{"formula": "Ag₂ZnSnS₄ (silver zinc tin sulfide)", "sg": "I4̄2m", "xc": "DFT-r2SCAN", "threshold energy for strong absorption (10 per micrometer) [eV]": 2.410, "reflectance R at λ = 589 nm [%]": 21.46, "n at 589 nm": 2.661, "extinction coefficient at 589 nm": 0.385, "n at 193 nm": 2.579, "extinction coefficient at 193 nm": 1.675}
{"formula": "GeTiO₃", "sg": "P4mm", "case": "on the lattice of GeZrO3", "xc": "DFT-HSE06", "threshold energy for strong absorption (10 per micrometer) [eV]": 4.119, "reflectance R at λ = 589 nm [%]": 14.76, "n at 589 nm": 2.248, "extinction coefficient at 589 nm": 0.000, "n at 193 nm": 2.939, "extinction coefficient at 193 nm": 1.055}
{"formula": "HgBaKSb", "sg": "P4/nmm", "xc": "DFT-HSE06", "threshold energy for strong absorption (10 per micrometer) [eV]": 1.556, "reflectance R at λ = 589 nm [%]": 42.97, "n at 589 nm": 3.682, "n at 193 nm": 1.384, "extinction coefficient at 193 nm": 1.813}
{"formula": "NiFr₂F₆", "sg": "Fm3̄m", "xc": "DFT-PBEsol", "threshold energy for strong absorption (10 per micrometer) [eV]": 2.712, "reflectance R at λ = 589 nm [%]": 9.862, "n at 589 nm": 1.916, "extinction coefficient at 589 nm": 0.003, "n at 193 nm": 1.339, "extinction coefficient at 193 nm": 0.005}
{"formula": "HgCd₅O₆", "sg": "C2/m", "xc": "TASK", "remark": "doubtful: so small a gap may close between the k-points", "threshold energy for strong absorption (10 per micrometer) [eV]": 2.457, "reflectance R at λ = 589 nm [%]": 18.75, "n at 589 nm": 2.475, "extinction coefficient at 589 nm": 0.331, "n at 193 nm": 1.942, "extinction coefficient at 193 nm": 0.876}
{"formula": "TiHfSr₂O₆", "sg": "P4/mmm", "case": "at 2.5 GPa", "xc": "DFT-PBEsol", "threshold energy for strong absorption (10 per micrometer) [eV]": 3.186, "reflectance R at λ = 589 nm [%]": 18.37, "n at 589 nm": 2.500, "extinction coefficient at 589 nm": 0.004, "n at 193 nm": 2.590, "extinction coefficient at 193 nm": 0.943}
{"formula": "Ta₃SBr₇", "sg": "Cm", "case": "-3% uniaxial strain along [010]", "xc": "HSE06+D3(BJ)", "threshold energy for strong absorption (10 per micrometer) [eV]": 1.708, "reflectance R at λ = 589 nm [%]": 14.92, "n at 589 nm": 2.231, "extinction coefficient at 589 nm": 0.222, "n at 193 nm": 2.403, "extinction coefficient at 193 nm": 0.807}
{"formula": "Zn₂Mg₂S₃Se", "sg": "R3m", "xc": "SCAN+rVV10", "threshold energy for strong absorption (10 per micrometer) [eV]": 4.087, "reflectance R at λ = 589 nm [%]": 16.39, "n at 589 nm": 2.361, "extinction coefficient at 589 nm": 0.000, "n at 193 nm": 2.418, "extinction coefficient at 193 nm": 1.720}
{"formula": "Ba2TiGeO6", "sg": "P4/mmm", "xc": "DFT-PBEsol", "threshold energy for strong absorption (10 per micrometer) [eV]": 3.039, "reflectance R at λ = 589 nm [%]": 20.50, "n at 589 nm": 2.655, "extinction coefficient at 589 nm": 0.000, "n at 193 nm": 2.354, "extinction coefficient at 193 nm": 0.558}
{"formula": "SnTe (tin(II) telluride)", "sg": "F4̄3m", "xc": "DFT-HSE06", "threshold energy for strong absorption (10 per micrometer) [eV]": 1.236, "reflectance R at λ = 589 nm [%]": 31.75, "n at 589 nm": 3.045, "extinction coefficient at 589 nm": 1.218, "n at 193 nm": 1.036, "extinction coefficient at 193 nm": 1.796, "experiment": "SnTe (Fm-3m): refractive index 6.5"}
{"formula": "Zr₃HfO₈", "sg": "I4̄2m", "xc": "TPSS", "threshold energy for strong absorption (10 per micrometer) [eV]": 4.604, "reflectance R at λ = 589 nm [%]": 16.82, "n at 589 nm": 2.390, "extinction coefficient at 589 nm": 0.000, "n at 193 nm": 2.700, "extinction coefficient at 193 nm": 1.004}
{"formula": "IrAsS", "sg": "Pmn2₁", "xc": "DFT-HSE06", "threshold energy for strong absorption (10 per micrometer) [eV]": 2.704, "reflectance R at λ = 589 nm [%]": 35.82, "n at 589 nm": 3.981, "extinction coefficient at 589 nm": 0.001, "n at 193 nm": 2.153, "extinction coefficient at 193 nm": 2.775}